Calculated properties

| Crystal | Space group | Functional | Formation energy per O atom by the RPA [eV] |
|---|---|---|---|
| orthorhombic SnAl2O5 | Cmcm | derived from the RPA on formation and cohesion (on r2SCAN's orbitals) | -4.43 |
| rhombohedral HfSr4O6 | R-3c | derived from the RPA on formation and cohesion (on r2SCAN's orbitals) | -5.96 |
| triclinic La2B4O9 | P-1 | derived from the RPA on formation and cohesion (on r2SCAN's orbitals) | -5.18 |
| rhombohedral GeMoO2 | R-3m | derived from the RPA on formation and cohesion (on r2SCAN's orbitals) | -2.43 |
| cubic Ta4Ba3O12 | Im-3m | derived from the RPA on formation and cohesion (on r2SCAN's orbitals) | -4.99 |
| monoclinic Hf4Ca3SrO12 | Pm | derived from the RPA on formation and cohesion (on r2SCAN's orbitals) | -6.08 |
| Bi2O5 | C2/c | derived from the RPA on formation and cohesion (on r2SCAN's orbitals) | -1.00 |
| orthorhombic perovskite ScYO3 | - | derived from the RPA on formation and cohesion (on r2SCAN's orbitals) | -6.48 |